First-principles data

Task: estimate the r2SCAN+rVV10 result for SnAg2F7 in C2/c, monoclinic.
Answer: compression modulus 20 GPa

Q: What does r2SCAN+rVV10 give for Cd2HgTe3 in Cc, monoclinic?
A: The compression modulus is 43 GPa.

Q: What does r2SCAN give for Ta2ZrC3 in P-3m1, trigonal?
A: The compression modulus is 301 GPa.

Task: estimate the r2SCAN result for Sr2BiOsO6 in C2/m.
Answer: compression modulus 140 GPa

Q: What does PBEsol give for Cu2SrO2 in I4_1/amd, tetragonal?
A: The compression modulus is 84 GPa.

Q: What does r2SCAN+rVV10 give for Mg3SiO4F2 in Pnma, orthorhombic?
A: The compression modulus is 125 GPa.

Task: estimate the r2SCAN result for FeMnBiSrO6 in R3, rhombohedral.
Answer: compression modulus 158 GPa

Q: What does r2SCAN+U give for Sr2CeO4 in Pbam?
A: The compression modulus is 103 GPa.